Computed values

FrMnBr3 (P63/mmc), S substituting for Br, 1 in 18 by r²SCAN (remark: not the ground state) => unit-cell edge length a 7.748 Å, c 6.511 Å, mean dopant–neighbour distance over the 2 closest atoms 2.325 Å, volume change per atom -1.336 %
ordered Ga0.5Al0.5Sb (I-42d) by r²SCAN => unit-cell edge length a 6.156 Å, c 12.31 Å
Cd5HgSe6 (cadmium mercury selenide) (Cm), point defect As_Se (site 4 of 6), substituted fraction x = 1/18 by r²SCAN => unit-cell edge length a 16.09 Å, b-axis length 4.350 Å, c 10.31 Å, mean dopant–neighbour distance over the 4 closest atoms 2.595 Å, volume change per atom -0.193 %
hexagonal GaTe (P63/mmc), Au substituting for Te, 1 in 16 by r2SCAN+D3(BJ) => unit-cell edge length a 4.054 Å, c 16.83 Å, mean dopant–neighbour distance over the 3 closest atoms 2.523 Å, volume change per atom -1.733 %
Au-Al compound AuAl (P4/nmm) by r²SCAN => unit-cell edge length a 3.568 Å, c 5.263 Å
cadmoselite (CdSe), point defect Zn_Cd, dopant: Zn, 4.17% by HSE => unit-cell edge length a 4.334 Å, c 7.068 Å, mean dopant–neighbour distance over the 4 closest atoms 2.500 Å, volume change per atom -0.933 %
Sc2Pt4AlGe (scandium platinum aluminum germanide) (Amm2) by r²SCAN => unit-cell edge length a 7.161 Å, b-axis length 3.556 Å, c 10.37 Å
Sb2Se2Te (Cm) by HSE06+D3 => unit-cell edge length a 7.090 Å, b-axis length 4.093 Å, c 10.15 Å, mass density 6.136 g cm⁻³, avg. NN distance r_NN 2.889 Å, avg. distance from Te to its 3 NNs 2.942 Å